{"compound": "LaSn5", "space_group": "No. 71", "method": "r2SCAN", "shear modulus [GPa]": 26.5, "elastic modulus (E) [GPa]": 68.7, "Poisson's coefficient ν": 0.29, "density ρ [g/cm^3]": 7.14, "bulk modulus [GPa]": 55.0, "elastic anisotropy (universal index)": 0.96}
{"compound": "CsH2PO2", "space_group": "Pnma", "method": "r2SCAN", "shear modulus [GPa]": 3.4, "elastic modulus (E) [GPa]": 9.2, "Poisson's coefficient ν": 0.37, "density ρ [g/cm^3]": 2.96, "bulk modulus [GPa]": 10.6, "elastic anisotropy (universal index)": 2.1}